- RhIn₂ (space group P4/mmm): r2SCAN computed electronic band gap 0.00 eV